Calculated properties

Crystal	Method	Remark	Thermodynamic threshold energy at 0 K [eV]
gas-phase dissociative ionization e⁻ + Zn(nPr) → Zn + nPr⁺ (rearranged) + 2 e⁻	ωB97M-V//ωB97X-D3(BJ)	not checked against measurements	7.54